{"compound": "SnGeO4", "space_group": "Cm", "method": "PBEsol", "computed bandgap energy [eV]": 1.06}